Relaxed structures from a DFT study of interstitial Zn at the Sb core of the 30° Shockley partial in AlSb (F-43m)

They can include metastable forms and reference structures, such as a clean host or a free molecule. Learned potentials proposed many of the starting structures, and made any amorphous part.

The defect in the dipole's cell (Al288Sb288Zn, charge -1, net moment 1 μB), relaxed in r2SCAN:
577
Lattice="23.3494 -21.4254 1.0394 22.1577 21.4254 -0.9375 0 0 17.4789" pbc="T T T"
Sb 13.614 10.246 -0.399
Al 16.156 11.129 -0.261
Al 31.303 11.159 -0.324
Sb 18.732 6.681 -0.212
Sb 26.317 6.674 -0.177
Al 21.262 7.564 -0.175
Al 28.831 7.565 -0.235
Sb 21.236 10.239 -0.188
Sb 28.799 10.238 -0.237
Al 23.762 11.128 -0.181
Sb 16.183 13.81 -0.231
Al 18.723 14.696 -0.151
Al 26.29 14.699 -0.172
Al 18.8 4.006 -0.141
Al 26.391 4.002 -0.118
Sb 23.768 13.805 -0.14
Sb 18.787 17.371 -0.057
Sb 26.326 17.378 -0.086
Al 16.482 0.449 0.038
Al 24.017 0.437 0.035
Al 21.324 18.279 -0.027
Sb 13.985 -0.472 0.1
Al 14.118 -3.148 0.281
Al 29.272 -3.118 0.253
Zn 10.178 -0.674 0.252
Sb 31.914 -7.563 0.422
Sb 34.465 -3.911 0.417
Al 11.657 -6.752 0.489
Al 34.446 -6.615 0.524
Sb 11.635 -4.085 0.491
Sb 9.136 -7.607 0.653
Al 6.688 -3.148 0.8
Al 37.025 -3.067 0.914
Sb 6.842 -0.454 0.983
Al 4.341 0.47 1.03
Sb 44.863 -0.466 1.186
Al 42.375 0.449 1.244
Sb 4.621 3.136 1.325
Sb 37.19 -0.407 1.372
Al 7.188 4.001 1.41
Sb 7.245 6.685 1.5
Al 37.579 4.078 1.622
Sb 37.624 6.738 1.661
Al 9.797 7.543 1.698
Sb 12.431 3.068 1.835
Sb 35.071 3.26 1.813
Al 32.589 7.627 1.807
Sb 32.571 10.287 1.835
Al 12.347 11.17 1.761
Sb 14.912 6.676 1.87
Sb 30.098 6.683 1.941
Sb 17.433 10.244 1.936
Al 14.967 3.995 1.954
Al 30.161 4.007 2.006
Sb 22.532 6.673 2.017
Al 17.449 7.565 1.96
Al 25.052 7.559 2.009
Sb 25.018 10.232 2
Al 19.967 11.13 1.995
Al 27.536 11.119 1.958
Sb 19.983 13.807 2.035
Sb 27.526 13.789 2
Sb 32.741 -0.454 2.119
Sb 20.083 3.115 2.064
Sb 27.657 3.109 2.07
Al 22.603 4 2.079
Al 22.513 14.701 2.055
Sb 22.567 17.377 2.147
Al 25.094 18.288 2.125
Sb 17.741 -0.451 2.244
Sb 25.309 -0.459 2.218
Al 20.244 0.444 2.216
Al 27.817 0.437 2.181
Al 12.801 0.446 2.316
Sb 20.395 -18.297 2.402
Al 22.916 -17.391 2.368
Sb 22.992 -14.715 2.447
Al 22.995 -6.688 2.448
Sb 22.935 -4.015 2.373
Al 17.875 -3.123 2.387
Al 25.455 -3.129 2.38
Al 17.975 -13.805 2.508
Al 25.519 -13.821 2.46
Sb 17.981 -11.135 2.533
Sb 25.549 -11.144 2.486
Al 28.082 -10.262 2.536
Al 20.498 -10.248 2.485
Sb 20.476 -7.576 2.464
Sb 28.076 -7.584 2.502
Al 15.424 -6.702 2.533
Sb 15.374 -4.03 2.469
Sb 30.567 -4.013 2.48
Al 33.092 -3.078 2.533
Al 30.608 -6.69 2.582
Al 35.052 0.72 2.62
Sb 33.169 -11.183 2.688
Al 12.936 -10.272 2.654
Sb 12.918 -7.606 2.668
Sb 35.717 -7.557 2.742
Al 10.411 -3.3 2.753
Sb 10.428 -0.647 2.772
Al 7.88 -6.751 2.867
Al 38.266 -6.702 2.983
Sb 7.886 -4.092 2.955
Sb 38.323 -4.023 3.074
Al 40.886 -3.146 3.176
Sb 3.101 -0.453 3.215
Al 8.067 0.479 3.228
Al 0.6 0.455 3.289
Sb 41.139 -0.477 3.41
Al 38.645 0.396 3.512
Sb 8.479 3.113 3.609
Sb 38.801 3.096 3.755
Sb 11.073 6.619 3.917
Al 36.366 7.623 3.858
Al 11.075 3.915 3.956
Al 33.87 4.184 4.007
Sb 33.83 6.823 3.999
Al 13.61 7.552 4.03
Sb 13.614 10.248 3.972
Al 31.312 11.14 4.046
Al 28.835 7.569 4.132
Sb 28.8 10.239 4.133
Al 16.154 11.136 4.11
Sb 16.177 13.82 4.142
Sb 16.274 3.111 4.175
Sb 31.428 3.109 4.177
Al 18.8 4.005 4.231
Al 26.389 3.998 4.249
Sb 18.732 6.68 4.159
Sb 26.322 6.672 4.191
Al 21.261 7.563 4.196
Sb 21.235 10.238 4.181
Al 23.761 11.128 4.189
Sb 23.768 13.803 4.23
Al 18.718 14.7 4.223
Al 26.289 14.698 4.202
Al 31.523 0.412 4.329
Sb 23.878 3.108 4.273
Sb 18.776 17.376 4.324
Sb 26.33 17.375 4.287
Al 21.315 18.283 4.347
Sb 21.531 -0.452 4.405
Sb 29.025 -0.461 4.41
Al 16.507 0.447 4.434
Al 24.037 0.437 4.39
Sb 24.166 -18.291 4.543
Al 21.659 -3.123 4.544
Sb 14.027 -0.475 4.517
Al 19.143 -17.401 4.603
Al 26.706 -17.391 4.56
Sb 26.784 -14.712 4.643
Al 21.733 -13.824 4.639
Sb 24.264 -7.581 4.642
Al 19.208 -6.688 4.646
Sb 19.149 -4.016 4.573
Sb 26.735 -4.025 4.587
Al 29.26 -3.123 4.63
Sb 19.216 -14.721 4.676
Al 29.327 -13.833 4.718
Sb 21.754 -11.147 4.667
Sb 29.363 -11.148 4.733
Al 24.278 -10.256 4.667
Al 16.72 -10.25 4.726
Sb 16.696 -7.581 4.709
Al 26.792 -6.699 4.672
Al 14.122 -3.152 4.664
Sb 14.21 -11.144 4.817
Sb 31.918 -7.561 4.791
Sb 34.482 -3.91 4.782
Al 31.904 -10.258 4.85
Al 11.668 -6.766 4.89
Al 34.452 -6.615 4.891
Sb 11.654 -4.111 4.931
Sb 9.144 -7.623 5.029
Al 6.692 -3.147 5.18
Al 35.108 0.721 5.235
Al 37.063 -3.101 5.262
Sb 6.831 -0.466 5.379
Al 4.352 0.467 5.419
Sb 44.833 -0.459 5.561
Al 42.33 0.447 5.64
Sb 37.417 -0.475 5.721
Sb 4.622 3.136 5.699
Al 7.187 4.008 5.792
Sb 7.245 6.69 5.874
Al 37.604 4.081 5.954
Sb 37.63 6.741 6.018
Sb 35.114 3.236 6.136
Al 9.797 7.543 6.071
Al 12.345 11.171 6.131
Sb 12.416 3.049 6.198
Sb 14.907 6.665 6.239
Al 32.583 7.632 6.213
Sb 32.571 10.287 6.224
Al 14.951 3.98 6.324
Al 30.151 4.009 6.343
Sb 30.091 6.684 6.311
Al 17.443 7.56 6.328
Sb 17.431 10.239 6.303
Al 27.536 11.118 6.33
Sb 20.09 3.116 6.433
Sb 27.648 3.108 6.44
Al 22.608 4.001 6.449
Sb 22.535 6.674 6.386
Al 25.055 7.559 6.376
Sb 25.018 10.231 6.37
Al 19.965 11.124 6.364
Sb 19.983 13.801 6.401
Sb 27.527 13.787 6.372
Al 22.511 14.697 6.423
Sb 32.958 -0.393 6.474
Sb 22.566 17.373 6.512
Al 25.09 18.286 6.492
Sb 17.792 -0.456 6.611
Sb 25.278 -0.463 6.602
Al 20.281 0.447 6.583
Al 27.775 0.435 6.578
Al 22.91 -17.392 6.739
Sb 22.93 -4.017 6.743
Al 12.666 0.404 6.655
Sb 20.385 -18.298 6.774
Sb 22.989 -14.715 6.817
Al 25.519 -13.82 6.829
Sb 20.473 -7.576 6.834
Al 22.992 -6.69 6.819
Sb 15.393 -4.039 6.84
Sb 30.591 -3.991 6.845
Al 17.889 -3.129 6.756
Al 25.449 -3.132 6.751
Al 17.98 -13.802 6.873
Sb 17.982 -11.133 6.902
Sb 25.551 -11.142 6.855
Al 28.086 -10.257 6.908
Al 20.497 -10.247 6.854
Sb 28.085 -7.576 6.872
Al 15.435 -6.71 6.904
Al 30.62 -6.674 6.95
Al 33.122 -3.042 6.89
Al 12.947 -10.307 7.025
Sb 12.945 -7.656 7.035
Sb 33.169 -11.183 7.06
Sb 35.713 -7.556 7.114
Al 10.398 -3.248 7.149
Al 7.88 -6.749 7.235
Sb 7.886 -4.092 7.333
Al 38.26 -6.698 7.363
Sb 38.304 -4.017 7.47
Al 40.864 -3.134 7.555
Sb 10.434 -0.652 7.579
Sb 3.081 -0.455 7.576
Al 8.061 0.448 7.601
Al 0.597 0.459 7.645
Sb 41.047 -0.456 7.816
Al 38.545 0.476 7.962
Sb 8.47 3.094 7.979
Sb 38.781 3.151 8.137
Al 36.372 7.595 8.229
Al 11.066 3.9 8.319
Sb 11.071 6.609 8.286
Sb 13.613 10.245 8.34
Al 33.867 4.056 8.351
Sb 33.855 6.725 8.358
Al 13.606 7.548 8.397
Al 31.301 11.152 8.418
Sb 16.277 3.106 8.538
Sb 31.391 3.133 8.536
Sb 18.733 6.681 8.527
Al 28.831 7.56 8.505
Sb 28.798 10.231 8.503
Al 16.154 11.128 8.478
Sb 16.181 13.81 8.508
Al 31.604 0.47 8.617
Sb 23.88 3.108 8.646
Al 18.798 4.006 8.597
Al 26.391 4 8.621
Sb 26.316 6.672 8.563
Al 21.262 7.563 8.564
Sb 21.234 10.238 8.552
Al 23.76 11.127 8.559
Sb 23.764 13.803 8.6
Al 18.72 14.695 8.587
Al 26.284 14.7 8.569
Sb 29.097 -0.452 8.746
Sb 18.782 17.371 8.681
Sb 26.322 17.375 8.656
Al 21.317 18.279 8.71
Sb 14.057 -0.476 8.816
Sb 21.525 -0.455 8.79
Al 16.528 0.439 8.777
Al 24.025 0.436 8.776
Sb 24.166 -18.289 8.911
Al 26.706 -17.387 8.929
Sb 19.151 -4.021 8.949
Al 21.659 -3.126 8.918
Al 19.142 -17.392 8.978
Sb 19.212 -14.714 9.047
Sb 26.784 -14.71 9.013
Al 21.732 -13.82 9.009
Sb 21.755 -11.143 9.036
Al 24.28 -10.253 9.036
Sb 24.267 -7.577 9.011
Al 19.207 -6.693 9.02
Al 26.796 -6.693 9.04
Sb 26.743 -4.017 8.954
Al 14.119 -3.152 9.019
Al 29.271 -3.119 8.993
Al 29.328 -13.836 9.093
Sb 29.362 -11.15 9.105
Al 16.717 -10.261 9.098
Sb 16.697 -7.591 9.084
Sb 14.21 -11.17 9.196
Al 31.902 -10.258 9.22
Sb 31.914 -7.561 9.162
Al 11.688 -6.826 9.242
Sb 34.465 -3.909 9.156
Al 34.446 -6.614 9.264
Sb 11.684 -4.197 9.253
Sb 9.143 -7.62 9.397
Al 6.676 -3.127 9.543
Al 37.026 -3.065 9.652
Sb 6.755 -0.444 9.755
Al 4.289 0.471 9.795
Sb 44.85 -0.464 9.913
Al 42.366 0.45 9.977
Sb 37.194 -0.405 10.109
Sb 4.612 3.136 10.072
Al 7.189 3.988 10.162
Sb 7.244 6.676 10.248
Al 37.58 4.077 10.363
Sb 37.623 6.738 10.405
Al 9.795 7.539 10.437
Al 32.589 7.62 10.547
Al 12.345 11.169 10.499
Sb 12.435 3.051 10.561
Sb 35.072 3.259 10.553
Sb 14.912 6.672 10.605
Sb 32.573 10.278 10.575
Al 14.96 3.989 10.685
Al 30.161 4.003 10.746
Sb 30.097 6.679 10.681
Al 17.447 7.563 10.697
Al 25.052 7.559 10.748
Sb 17.431 10.242 10.675
Sb 25.018 10.232 10.739
Al 19.964 11.128 10.734
Al 27.536 11.119 10.696
Sb 27.528 13.789 10.736
Sb 20.086 3.115 10.801
Sb 27.656 3.107 10.811
Al 22.604 4 10.818
Sb 22.533 6.673 10.756
Sb 19.978 13.805 10.774
Al 22.506 14.698 10.793
Sb 10.356 -0.664 10.914
Sb 32.742 -0.453 10.86
Al 27.817 0.435 10.924
Sb 22.554 17.373 10.886
Al 25.076 18.284 10.858
Sb 17.771 -0.455 10.985
Sb 25.308 -0.459 10.964
Al 12.749 0.403 10.97
Al 20.263 0.446 10.961
Sb 20.391 -18.296 11.14
Al 22.911 -17.388 11.106
Sb 22.935 -4.016 11.115
Al 17.886 -3.127 11.127
Al 25.455 -3.13 11.121
Sb 22.989 -14.712 11.185
Al 17.975 -13.806 11.249
Al 25.517 -13.819 11.198
Sb 25.547 -11.143 11.225
Al 20.497 -10.249 11.226
Sb 20.476 -7.576 11.206
Sb 28.075 -7.583 11.242
Al 22.995 -6.689 11.189
Sb 15.389 -4.037 11.202
Sb 30.566 -4.012 11.22
Sb 17.981 -11.136 11.276
Al 28.081 -10.261 11.277
Al 15.432 -6.708 11.273
Al 30.608 -6.69 11.322
Al 33.092 -3.077 11.272
Sb 33.168 -11.186 11.428
Al 12.949 -10.312 11.4
Sb 12.946 -7.662 11.415
Al 10.409 -3.245 11.409
Al 35.055 0.719 11.36
Sb 35.716 -7.558 11.481
Al 7.88 -6.741 11.598
Al 38.265 -6.702 11.722
Sb 7.895 -4.083 11.684
Sb 38.322 -4.023 11.813
Al 40.884 -3.146 11.916
Al 8.159 0.407 11.927
Sb 3.029 -0.456 11.953
Al 0.55 0.461 12.031
Sb 41.14 -0.477 12.15
Al 38.646 0.395 12.253
Sb 8.494 3.066 12.345
Sb 38.8 3.096 12.496
Al 36.369 7.619 12.608
Al 11.075 3.903 12.674
Al 33.87 4.183 12.748
Sb 11.076 6.61 12.652
Sb 33.831 6.822 12.74
Sb 13.614 10.247 12.709
Al 13.61 7.55 12.763
Al 16.153 11.135 12.849
Al 31.311 11.138 12.782
Sb 16.273 3.111 12.905
Sb 31.429 3.109 12.918
Sb 18.732 6.679 12.896
Sb 26.321 6.672 12.931
Al 21.26 7.562 12.934
Al 28.835 7.568 12.871
Sb 21.234 10.237 12.92
Sb 28.8 10.238 12.87
Al 23.759 11.126 12.928
Sb 16.175 13.82 12.882
Al 26.284 14.695 12.933
Sb 23.877 3.108 13.014
Al 18.799 4.004 12.967
Al 26.388 3.998 12.989
Sb 23.763 13.801 12.967
Al 18.716 14.699 12.963
Sb 26.318 17.37 13.017
Al 16.491 0.445 13.143
Al 24.035 0.437 13.137
Al 31.524 0.412 13.07
Sb 18.773 17.375 13.065
Al 21.31 18.282 13.088
Sb 14.008 -0.477 13.19
Sb 21.529 -0.452 13.157
Sb 29.026 -0.461 13.151
Sb 24.156 -18.289 13.283
Al 19.141 -17.4 13.344
Al 26.697 -17.384 13.295
Sb 19.15 -4.016 13.319
Sb 26.735 -4.024 13.328
Al 21.66 -3.123 13.288
Sb 19.215 -14.721 13.417
Sb 26.78 -14.707 13.383
Al 21.732 -13.823 13.379
Sb 21.754 -11.146 13.408
Al 24.278 -10.256 13.407
Sb 24.264 -7.581 13.383
Al 19.21 -6.688 13.391
Al 26.791 -6.697 13.412
Al 14.125 -3.15 13.382
Al 29.26 -3.123 13.37
Al 29.326 -13.834 13.458
Sb 29.362 -11.148 13.474
Al 16.721 -10.249 13.47
Sb 16.698 -7.58 13.455
Sb 31.918 -7.562 13.531
Sb 34.482 -3.91 13.521
Sb 14.213 -11.15 13.577
Al 31.903 -10.259 13.589
Al 11.67 -6.782 13.596
Al 34.452 -6.616 13.631
Sb 11.662 -4.131 13.581
Sb 9.143 -7.625 13.758
Al 6.673 -3.149 13.895
Al 37.064 -3.102 14.002
Al 35.111 0.719 13.975
Sb 6.745 -0.46 14.053
Al 4.284 0.479 14.131
Sb 44.819 -0.461 14.315
Al 42.32 0.446 14.388
Sb 4.616 3.139 14.432
Sb 37.42 -0.476 14.462
Al 7.193 3.992 14.505
Sb 7.245 6.678 14.609
Al 37.605 4.08 14.698
Sb 37.632 6.74 14.766
Al 9.798 7.537 14.803
Sb 12.435 3.066 14.932
Sb 35.115 3.235 14.876
Al 12.345 11.169 14.87
Sb 14.911 6.675 14.975
Al 32.584 7.635 14.953
Sb 17.433 10.242 15.042
Sb 32.57 10.292 14.962
Al 14.966 3.994 15.057
Al 30.151 4.011 15.083
Sb 22.533 6.673 15.125
Sb 30.092 6.687 15.051
Al 17.448 7.564 15.066
Al 25.054 7.559 15.115
Sb 25.019 10.232 15.108
Al 19.967 11.126 15.103
Al 27.537 11.119 15.066
Sb 19.985 13.802 15.141
Sb 27.526 13.79 15.105
Sb 10.303 -0.633 15.168
Sb 32.96 -0.393 15.214
Sb 20.085 3.115 15.172
Sb 27.648 3.11 15.18
Al 22.605 3.999 15.189
Al 22.513 14.697 15.161
Al 25.091 18.284 15.225
Sb 17.751 -0.452 15.349
Sb 25.279 -0.462 15.345
Al 20.253 0.445 15.325
Al 27.776 0.437 15.32
Sb 22.567 17.373 15.252
Al 12.744 0.427 15.354
Sb 20.381 -18.298 15.515
Al 22.905 -17.391 15.479
Sb 22.93 -4.017 15.486
Al 17.881 -3.124 15.496
Al 25.449 -3.131 15.492
Sb 22.988 -14.714 15.557
Al 17.98 -13.802 15.615
Al 25.517 -13.818 15.569
Sb 17.982 -11.133 15.645
Sb 25.55 -11.14 15.595
Al 28.085 -10.255 15.646
Al 20.498 -10.248 15.597
Sb 20.474 -7.576 15.577
Sb 28.085 -7.574 15.611
Al 15.428 -6.702 15.643
Al 22.992 -6.69 15.56
Sb 15.38 -4.029 15.574
Sb 30.592 -3.991 15.584
Al 33.123 -3.043 15.63
Al 30.62 -6.674 15.689
Sb 33.169 -11.188 15.798
Al 12.94 -10.283 15.771
Sb 12.928 -7.622 15.777
Al 10.385 -3.252 15.762
Sb 35.712 -7.558 15.854
Al 7.88 -6.75 15.962
Sb 7.879 -4.086 16.049
Al 38.259 -6.699 16.103
Sb 38.304 -4.018 16.211
Al 8.038 0.478 16.218
Al 40.864 -3.136 16.297
Sb 3.083 -0.457 16.319
Al 0.598 0.458 16.394
Sb 41.047 -0.458 16.566
Al 38.545 0.474 16.707
Sb 8.486 3.095 16.709
Sb 38.783 3.147 16.879
Sb 11.074 6.613 17.026
Al 36.368 7.607 16.97
Al 11.083 3.907 17.052
Al 33.867 4.059 17.091
Sb 33.855 6.729 17.098
Al 13.611 7.549 17.136
Sb 16.272 3.115 17.279
Sb 31.392 3.135 17.276
Al 31.606 0.472 17.356
Sb 23.879 3.108 17.386
Sb 21.512 -0.454 17.527
Sb 29.1 -0.451 17.485
Sb 24.167 -18.289 17.649
Al 19.143 -17.394 17.72
Al 26.705 -17.385 17.662
Sb 19.143 -4.017 17.689
Sb 26.745 -4.016 17.694
Al 21.654 -3.125 17.658
Sb 19.214 -14.715 17.788
Sb 26.783 -14.709 17.752
Al 21.733 -13.821 17.751
Al 29.328 -13.835 17.823
Sb 21.757 -11.144 17.777
Sb 29.362 -11.15 17.841
Al 16.715 -10.255 17.838
Al 24.281 -10.253 17.777
Sb 16.691 -7.584 17.823
Sb 24.269 -7.578 17.751
Al 19.203 -6.69 17.76
Al 26.797 -6.692 17.779
Sb 14.203 -11.153 17.939
Al 31.902 -10.259 17.957
